Calculated properties

DFT (PBEsol) gives Ca$_2$Zn$_4$AlGe$_3$ [P$\bar{4}$m2] an average DOS within approximately ±0.4 eV of the Fermi level of 0.199 states/eV per atom.

DFT (r2SCAN) predicts that Zr6Si2O15F [P1] (close pair) has a largest on-site spin moment of 0.423 Bohr magnetons and a pair interaction energy E$_{int}$ (negative values indicate attraction) of 0.039 eV.

DFT (r2SCAN) predicts that the Mg$_{i}$[0] defect in MgZnGe$_3$O$_8$ [Cm] (26-atom cell, from the pure elements) (remark: doubtful: a reported test of magnetic order or of stability may not show what is said of it) has a defect formation enthalpy ΔH$_f$ of 0.70 eV.

DFT (r2SCAN) predicts that a (001)-oriented surface of cotunnite-type MnF$_2$ [Pnma] (6.9 Å film) (remark: not the ground state) has a conduction band minimum below the vacuum level of 3.40 eV.

r²SCAN+D3(BJ) predicts that In$_4$Al$_{19}$GeAs$_4$Sb$_{20}$ [P3m1] (remark: doubtful: the moment doesn't fit the electron count, so bands are partly filled on this k-mesh) has a largest on-site spin moment of 0.087 Bohr magnetons.

hybrid DFT (HSE06) gives Ca substituting for Ag (site 4 of 4) in Ag4HgGe2S7 [Cc] (1 in 8) (remark: doubtful: it includes the strain energy of another functional's geometry) a substitution energy E$_{sub}$ of -2.28 eV.

DFT (PBEsol) predicts that Pd$_2$In [Pnma] has an average volume per atom of 16.2 A^3/atom.

DFT-LDA gives Se substituting for Cl in Na3InCl6 [R-3] (1 in 18) a theoretical widest gap in the density of states around E$_F$ of 2.038 eV and a theoretical energy gap between occupied and unoccupied states of 0.068 eV.

hybrid DFT (HSE06) gives the V$_{As}$[0] defect in Hf$_6$GeAs$_2$ [P31m] (27-atom cell, from the pure elements) (remark: doubtful: it includes the strain energy of another functional's geometry) a defect formation enthalpy ΔH$_f$ of 4.52 eV.

PET-MAD-S 1.6 (machine-learned potential) predicts that a (110)-oriented surface of Zr$_3$RhN [Cmcm] (6.2 Å film) has an E$_{surf}$ of 2.19 J m⁻².

hybrid DFT (HSE06) predicts that a (110)-oriented surface of CoPd$_3$ [P4/mmm] (7.6 Å film) has a net spin moment of 0.78 μ_B/atom.

DFT (PBEsol) gives a (11$\bar{2}$0)-oriented surface of Sr$_2$NiCu$_3$Si$_2$ [P3m1] (8.1 Å film) an E$_{surf}$ of 1.19 J m⁻².

DFT (PBEsol) gives the Gd$_{Ba}$ defect in cubic BaSnO$_3$ (25% Gd) a theoretical widest gap in the density of states around E$_F$ of 1.368 eV and a theoretical energy gap between occupied and unoccupied states of 0.000 eV. Experimentally, undoped BaSnO3 (perovskite, Pm-3m) has a band gap of 3.1 eV.

EAM (force field) gives PdCu3Au [Cm] an average volume per atom of 13.6 A^3/atom.

DFT (r2SCAN) gives the Bi$_{Si}$ defect (next to 4 C) in Si$_2$C [I$\bar{4}$m2] (1 in 20) a substitution energy E$_{sub}$ of 4.20 eV.

hybrid DFT (HSE06) predicts that ordered Ba$_{0.5}$Ca$_{0.5}$ZnGa [P$\bar{3}$m1] has an average DOS within approximately ±0.4 eV of the Fermi level of 0.392 states/eV per atom.

PBEsol0 predicts that RbAlBiH [P3m1] has a theoretical E$_{gap}$ of 1.75 eV.

DFT (PBEsol) gives a (010)-oriented surface of La$_2$PtGa [P2$_1$/m] (13.0 Å film) an average DOS within approximately ±0.2 eV of the Fermi level of 1.073 states/eV per atom.

PET-OMat-S (machine-learned potential) predicts that a (10$\bar{1}$0)-oriented surface of MnCu$_4$In [P6$_3$mc] (8.4 Å film) has an E$_{surf}$ of 1.22 J m⁻².

DFT (r2SCAN) gives the Zr$_{Hf}$ defect in HfNi$_2$Si$_2$ [P4/nmm] (1 in 8) a substitution energy E$_{sub}$ of -0.32 eV.

GAM predicts that the V$_{Sr}$[0] defect in Sr$_2$RuFeO$_6$ [C2/m] (40-atom cell, from the pure elements) (remark: doubtful: it includes the strain energy of another functional's geometry) has a defect formation enthalpy ΔH$_f$ of 6.73 eV.

MS1 gives a (111)-cut slab of Ti$_3$Te (about 7 Å thick, with Sn for the outermost Ti) an average DOS within approximately ±0.2 eV of the Fermi level of 0.775 states/eV per atom.

DFT (r2SCAN) gives the H$_{i}$[0] defect in BaCaZnIn [F$\bar{4}$3m] (32-atom cell, from the pure elements) a defect formation enthalpy ΔH$_f$ of -0.28 eV.

rev-vdW-DF2 gives a (001)-oriented surface of MoCo$_8$ [I4/mmm] (7.0 Å film) (remark: doubtful: it includes the strain energy of another functional's geometry) an E$_{surf}$ of 3.02 J m⁻².

HSEsol gives a (100)-oriented surface of Na$_2$CdSiSe$_4$ [I$\bar{4}$] (13.4 Å film) an E$_{vac}$ − E$_{VBM}$ of 6.27 eV.

DFT (r2SCAN) gives the (110) surface of PtAuGa2 [Pmc21] (9.3 Å film) a mean nearest-neighbor separation of 2.492 Å, a distance between the top and bottom atomic planes of the slab of 7.698 Å and a shortest interatomic distance of 2.452 Å.

DFT (PBEsol) predicts that a (110)-oriented surface of Fe$_4$IrAl$_5$ [P4/mmm] (6.1 Å film) has an E$_{surf}$ of 2.37 J m⁻².

DFT (r2SCAN) predicts that MoGe$_2$ [P6$_2$22] (remark: doubtful: two programs disagree under PBEsol) has a RI at 589 nm of 5.214.

DFT (r2SCAN) predicts that the Pt$_{Pd}$[0] defect (11-fold site) in Pt$_2$Pd$_7$ [P$\bar{6}$2m] (27-atom cell) has a mean radial shift ⟨Δr⟩ of the defect's first neighbours (negative if inward) of -0.004 Å and a largest host-atom relaxation distance of 0.014 Å.

r²SCAN+SOC gives RuIr$_4$ [R$\bar{3}$m] an average DOS within approximately ±0.2 eV of the Fermi level of 0.876 states/eV per atom.

DFT (r2SCAN) gives a (110)-oriented surface of MnN [I4/m] (15.8 Å film) an E$_{vac}$ − E$_F$ of 5.36 eV.

DFT (r2SCAN) predicts that Al substituting for Ge (5-fold site) in Ni2ZrGe2 [P4/nmm] (1 in 16) has a substitution energy E$_{sub}$ of 0.44 eV.